[RPBE] single Rh adatom at an A-type step on Rh(111) with Co in every other edge site (remark: the added element's arrangement is assumed): adsorption energy difference between the foot of the step and the terrace (step minus terrace, negative if the step is favored) = -1.023 eV
[RPBE] single Ir adatom at an A-type step on Ir(111) with Sb in every other edge site (remark: the adatom is metastable, as it's lower once it enters or rearranges the surface; the added element's arrangement is assumed): adsorption energy difference between the foot of the step and the terrace (step minus terrace, negative if the step is favored) = -1.092 eV
[r²SCAN+rVV10] isolated Au adatom at the A-type step (square microfacet) of Al(111): adsorption energy difference between the foot of the step and the terrace (step minus terrace, negative if the step is favored) = -0.860 eV
[RPBE] isolated Cu adatom at an Ge-alloyed B-type step edge on Cu(111) (Ge in alternate edge sites) (remark: the added element's arrangement is assumed): adsorption energy difference between the foot of the step and the terrace (step minus terrace, negative if the step is favored) = -0.402 eV